Calculated properties

Compound & Symmetry & System & Functional & Remark & Result \\
\hline
CuPd2Ta & I4/mmm, no. 139 & - & hybrid DFT (HSE06) & - & density of states within about 0.4 eV of the Fermi level 0.417 states/eV per atom \\
B2 RuAl & Pm-3m & Bi substituting for Al, 1 in 16 & DFT (r2SCAN) & - & density of states within about 0.4 eV of the Fermi level 0.693 states/eV per atom \\
Rh4RuV & P2/m, no. 10 & - & DFT (r2SCAN) & - & density of states within about 0.4 eV of the Fermi level 0.981 states/eV per atom; shear modulus (Hill average) 153.9 GPa; Young's modulus (Hill average) 390.1 GPa; Poisson's ratio (Hill average) 0.267; longitudinal speed of sound in a polycrystal 6.484 km/s; transverse speed of sound in a polycrystal 3.655 km/s \\
NiPd3Ca2As4 & P-4m2, no. 115 & - & hybrid DFT (HSE06) & - & density of states within about 0.4 eV of the Fermi level 0.383 states/eV per atom \\
C14 Laves phase Os2Gd & - & - & DFT (r2SCAN) & - & density of states within about 0.4 eV of the Fermi level 0.876 states/eV per atom; spin polarisation near the Fermi level 3.36 %; largest spin moment on one atom 7.163 μB \\
Cu3SbSe4 & I-42m & Hg substituting for Cu (site 2 of 2), 1 in 12 & MS-B86bl & - & density of states within about 0.4 eV of the Fermi level 0.345 states/eV per atom \\
In5Te6 & C2/m, no. 12 & - & hybrid DFT (HSE06) & - & density of states within about 0.4 eV of the Fermi level 0.233 states/eV per atom \\
GeSi3C & R3m, no. 160 & Ga_Si defect (site 3 of 6), substitution level 1/18 & hybrid DFT (HSE06) & - & density of states within about 0.4 eV of the Fermi level 0.071 states/eV per atom \\
Mn4ScP2 & P4_2/mnm, no. 136 & - & DFT-PBEsol & - & density of states within about 0.4 eV of the Fermi level 0.872 states/eV per atom \\
AlCo2Ta & Fm-3m, no. 225 & Pd_Al defect, substitution level 1/8 & r2SCAN+rVV10 & - & density of states within about 0.4 eV of the Fermi level 0.392 states/eV per atom; spin polarisation near the Fermi level 44.46 %; net spin moment of the cell 13.11 μB; largest spin moment on one atom 1.074 μB \\
Ti5TaC5 & P-1 & neutral Ta-on-Ti antisite (site 2 of 3), 33-atom cell & DFT (r2SCAN) & doubtful: the average over energy may be far from the value at the Fermi level itself, and can even change the other way & density of states within about 0.4 eV of the Fermi level 0.349 states/eV per atom \\
Zr2Ni2Ge3 & P2_1/m, no. 11 & Au_Ni defect, substitution level 1/8 & TM & - & density of states within about 0.4 eV of the Fermi level 0.481 states/eV per atom \\